Computed values

## TaS2BrCl (P-1)
r2SCAN+rVV10 results
single-layer electron affinity: 3.76 eV
layer thickness between outermost atomic planes: 4.07 Å
lattice strain on going from bulk to free-standing monolayer: 0.0 %
repeat distance per layer in the bulk: 6.41 Å
shortest interlayer contact distance d_min: 3.51 Å

## Pa(PO4)F2 (Pmmn)
r2SCAN+rVV10 results
single-layer electron affinity: 5.40 eV
layer thickness between outermost atomic planes: 6.38 Å
repeat distance per layer in the bulk: 7.08 Å
shortest interlayer contact distance d_min: 3.01 Å

## NaBr·2H2O (P21/c)
r2SCAN+rVV10 results
single-layer electron affinity: 1.52 eV
layer thickness between outermost atomic planes: 4.65 Å
repeat distance per layer in the bulk: 5.92 Å
shortest interlayer contact distance d_min: 2.35 Å

## BiSe2 (C2/m)
r2SCAN+rVV10 results
single-layer electron affinity: 3.57 eV
layer thickness between outermost atomic planes: 2.84 Å
repeat distance per layer in the bulk: 5.41 Å
shortest interlayer contact distance d_min: 3.34 Å

## PtP2O6F2 (P-3)
r2SCAN+rVV10 results
single-layer electron affinity: 4.98 eV
layer thickness between outermost atomic planes: 6.23 Å
lattice strain on going from bulk to free-standing monolayer: -0.2 %
repeat distance per layer in the bulk: 6.79 Å
shortest interlayer contact distance d_min: 2.83 Å

## C10H18O10Sr (P-1)
r2SCAN+rVV10 results
single-layer electron affinity: 0.90 eV
layer thickness between outermost atomic planes: 13.03 Å
repeat distance per layer in the bulk: 10.04 Å
shortest interlayer contact distance d_min: 1.64 Å

## C6H10N8O12Sr (C2/c)
r2SCAN+rVV10 results
single-layer electron affinity: 5.47 eV
layer thickness between outermost atomic planes: 9.90 Å
repeat distance per layer in the bulk: 6.98 Å
shortest interlayer contact distance d_min: 1.86 Å

## ZrSnS4 (Pmn2_1)
r2SCAN+rVV10 results
single-layer electron affinity: 6.28 eV
layer thickness between outermost atomic planes: 2.91 Å
lattice strain on going from bulk to free-standing monolayer: 0.0 %
repeat distance per layer in the bulk: 5.95 Å
shortest interlayer contact distance d_min: 3.70 Å

## TlAgTeO3 (Iba2)
r2SCAN+rVV10 results
single-layer electron affinity: 2.31 eV
layer thickness between outermost atomic planes: 4.57 Å
repeat distance per layer in the bulk: 7.44 Å
shortest interlayer contact distance d_min: 3.00 Å